Ga₂TaHf₃ (Fmm2), ion: N, by: interstitial, directions: 1 by r2SCAN (on a learned potential's structures, which DFT didn't relax again where its forces were small, with any size correction from that potential's own relaxations) → nitrogen interstitial migration energy along the most favorable pathway 0.85 eV